DFT results

[LDA] Cu2CdGeSe3Te (space group Cm), bismuth atom occupying a tellurium lattice site (Bi_Te), site fraction 1/4 (remark: doubtful): net spin magnetization integrated over the cell = 0.425 Bohr magnetons, maximum local spin moment = 0.155 Bohr magnetons
[PBEsol] Mg6RhAg2 (space group P-3m1), neutral oxygen interstitial (O_i), relative to the pure elements, supercell of 36 atoms: ΔEf = -4.08 eV
[HSE06] (1 0 0)-oriented Fe7Si surface (space group I4/mmm), 9.8 Å thick film: magnetic moment = 2.38 Bohr magnetons per atom
[rSCAN] Sr3CaO4 (space group Pm-3m): E_f = -3.04 eV/atom
[LDA] TiGe3O8 (space group P2/m), neutral germanium vacancy defect (Vac_Ge) (site 1 of 2), supercell size: 48 atoms (remark: doubtful: the moment doesn't fit the electron count, so bands are partly filled on this k-mesh): net spin magnetization integrated over the cell = 2.359 Bohr magnetons, maximum local spin moment = 0.531 Bohr magnetons
[HSE06] RuOs2Pd4 (space group C2/m): E_f = 0.20 eV/atom
[mTASK] In2GaP2As (space group P-3m1): density of states N(E) averaged over approximately EF ± 0.2 eV = 0.419 states/eV per atom
[SOGGA] Li2BaSiTe4 (space group I-42m) (remark: doubtful: it includes the strain energy of another functional's geometry): E_f = -0.84 eV/atom
[r2SCAN+D4] lanthanum lutetium oxide (LaLuO3) (space group C2/m) (remark: doubtful: the cell and its end members may not have kept one structure): enthalpy of mixing ΔH_mix from the P-3m1 end members Lu2O3 and La2O3 = 46.56 meV per atom
[r2SCAN] AuIn2 (space group Fm-3m), V substituting for Au, 1 in 8: ΔE_sub = 1.79 eV
[PBEsol] Co2Ni5Pd (space group Pm): density = 9.783 g/cm3, average distance from each atom to its closest neighbor = 2.446 Å, a-axis length = 4.299 Å, cell parameter along the b axis = 2.513 Å, c = 8.271 Å, angle between the a and c axes of the conventional cell = 100.4 °
[PBEsol] L12 PtNi3, silicon atom occupying a platinum lattice site (Si_Pt), site fraction 1/8: ΔE_sub = -1.42 eV
[r2SCAN+D3(BJ)] Pd14ZnAs (space group Amm2): density of states N(E) averaged over approximately EF ± 0.4 eV = 1.004 states/eV per atom
[rev-vdW-DF2] ordered Hf0.5Ti1.5CN (space group Pmmm), neutral hafnium vacancy defect (Vac_Hf), supercell size: 32 atoms: density of states N(E) averaged over approximately EF ± 0.4 eV = 0.281 states/eV per atom
[HSE12s] 6R-tantalum diselenide, antimony atom occupying a selenium lattice site (Sb_Se) (site 2 of 4), site fraction 1/16: density of states N(E) averaged over approximately EF ± 0.4 eV = 0.461 states/eV per atom
[PBEsol] Nb3WMo2, (010)-oriented film, t_film ≈ 8 Å, surface ∥ parent {100}_tet: work function φ = 3.93 eV
[r2SCAN] (1 0 0)-oriented Au4GaSnSb2 surface (space group I4/mmm), 5.6 Å thick film (remark: doubtful): density of states N(E) averaged over approximately EF ± 0.2 eV = 0.520 states/eV per atom
[N12] (1 1 1)-oriented Ni6In2N surface (space group Fm-3m), 17.3 Å thick film: work function φ = 4.47 eV
[r2SCAN] Na2Mn3Cl8 (space group R-3m), O substituting for Cl (3-fold site), 1 in 16 (remark: doubtful: this method may have relaxed the cell to another structure than the given one): calculated largest spacing between adjacent energy levels near the Fermi level = 2.228 eV
[HSE06] (0 1 0)-oriented KCl2 surface (space group C2/m), 10.8 Å thick film: calculated band gap Eg = 3.44 eV
[r2SCAN] CuAu-ordered CuInS2 (space group P-4m2), Co substituting for In, 1 in 8: ΔE_sub = 0.84 eV
[LDA] (1 0 0)-oriented UCuBi2 surface (space group P4/nmm), 6.8 Å thick film (remark: not the ground state): density of states N(E) averaged over approximately EF ± 0.2 eV = 2.779 states/eV per atom, spin polarization ratio near the Fermi energy = 83.08 %, maximum local spin moment = 2.094 Bohr magnetons
[HSE06] CdZn2S3 (space group P6_3mc), gold atom occupying a zinc lattice site (Au_Zn) (site 2 of 2), site fraction 1/16: calculated energy separation between the highest filled and lowest empty states = 0.000 eV
[PBEsol+DMFT] MnCo2CuN (space group P2/m), nickel atom occupying a copper lattice site (Ni_Cu), site fraction 1/6: max. long-lived d moment (PM state) = 3.316 Bohr magnetons, largest equal-time local magnetic moment of any d shell = 3.526 Bohr magnetons